DFT results

We ran HSE06 + spin-orbit coupling on TaO2 (I41/a) and found that its ni at 600 K is 1.8e+15 cm^-3.